1. c-hafnium(IV) nitride (1 1 0) surface: r2SCAN surface formation energy 2.37 J/m²